1. MgHf4In5(101) (space group P4/mmm), 12.2 Å film: HSE06 (remark: doubtful: it includes the strain energy of another functional's geometry) surface energy 1.45 J/m²